Crystal & Symmetry & System & Functional & Remark & Result \\
\hline
SiO$_2$ & C2 & vanadium-for-Si substitution (site 4 of 4), 25% V & PBEsol+SOC & - & net spin moment of the cell 1 μB; largest spin moment on one atom 0.914 μB; largest orbital moment on one atom, in size 0.036 μB \\
Ag$_3$PSe$_4$ & Pmn2$_1$ & Ni-for-Ag substitution (site 2 of 2), 1 in 12 & r2SCAN+rVV10 & - & net spin moment of the cell 1 μB; largest spin moment on one atom 0.834 μB \\
FeAsO$_4$ & C2 & Mn-for-Fe substitution, 1 in 4 & PBEsol & - & net spin moment of the cell 1 μB; largest spin moment on one atom 3.684 μB \\
NaTaN$_2$ & I$\bar{4}$2d & neutral missing N atom, 32-atom cell & r2SCAN & - & net spin moment of the cell 1 μB; largest spin moment on one atom 0.084 μB \\
CsAlCl$_4$ & Pnma & neutral missing Cl atom (site 1 of 3), 24-atom cell & LDA & - & net spin moment of the cell 1.002 μB; largest spin moment on one atom 0.179 μB \\
InGaAlP3 & P1 & neutral P interstitial, 24-atom cell & PBEsol+D3 & doubtful & net spin moment of the cell 0.333 μB; largest spin moment on one atom 0.048 μB \\
Rb$_2$CuF$_5$ & P4/mmm & neutral interstitial Cu, 32-atom cell & optPBE-vdW & - & net spin moment of the cell 1 μB; largest spin moment on one atom 0.906 μB \\
Cs4Cu2SbBi & Amm2 & Zn substituting for Cu, 12.5% Zn & PBEsol & doubtful: the moment doesn't fit the electron count, so bands are partly filled on this k-mesh & net spin moment of the cell 0.750 μB; largest spin moment on one atom 0.063 μB \\